the transition state of the gas-phase ligand exchange BCl3 + Al(C2H5)3 → BCl2CH2CH3 + Al(C2H5)2Cl, singlet path by ωB97X-D3(BJ) -> abs(ν_imag) 252 cm^-1, q_Hirshfeld (first reactant fragment) 0.14 e
transition state (TS) of Si(CH3)3(OCH3)(g) + C6H5OH(g) → Si(CH3)3(OC6H5)(g) + CH3OH(g), singlet path; second reactant: a molecular model of a phenolic hydroxyl; surface modeled: an oxidised carbon mask, or a resist by ωB97X-D3(BJ) -> abs(ν_imag) 205 cm^-1, q_Hirshfeld (first reactant fragment) 0.11 e
ZrCl4 + N2H4 → Zr(NH2NH)Cl3 + HCl protolysis transition state in the gas phase, singlet PES by ωB97X-D3(BJ) -> abs(ν_imag) 157 cm^-1, q_Hirshfeld (first reactant fragment) -0.14 e
transition state in the vapor-phase reaction of SiCl(CH3)3 and Si(NH2)4 (product Si(CH3)3(NHSi(NH2)3), byproduct HCl), singlet path, step 2 of 2; second reactant: a molecular model of an amino group; surface modeled: silicon nitride by ωB97X-D3(BJ) -> abs(ν_imag) 321 cm^-1, q_Hirshfeld (first reactant fragment) -0.13 e
ZrF4 + HCOOH → Zr(HCOO)F3 + HF protolysis transition state in the gas phase, singlet PES by ωB97X-D3(BJ) -> abs(ν_imag) 144 cm^-1, q_Hirshfeld (first reactant fragment) -0.01 e
transition state of the gas-phase oxidative addition Ir(EtCp) + NH3 → IrH(EtCp)(NH2), singlet PES by ωB97X-D3(BJ) -> abs(ν_imag) 1263 cm^-1, q_Hirshfeld (first reactant fragment) -0.06 e
transition state of the gas-phase reaction Hf(CH3O)3Cp + SiH3OH → Hf(OSiH3)(CH3O)2Cp + CH3OH, singlet path; second reactant: a molecular model of a lone silanol, in its smallest model; surface modeled: silica by ωB97X-D3(BJ) -> abs(ν_imag) 733 cm^-1, q_Hirshfeld (first reactant fragment) 0.11 e
transition state of the gas-phase reaction Hf(CH3)2Cp2 + SiCl(OSiH3)3 → Hf(CH3)Cp2Cl + Si(CH3)(OSiH3)3, singlet path; second reactant: a molecular model of a chloride; surface modeled: silica by ωB97X-D3(BJ) -> abs(ν_imag) 37 cm^-1, q_Hirshfeld (first reactant fragment) 0.46 e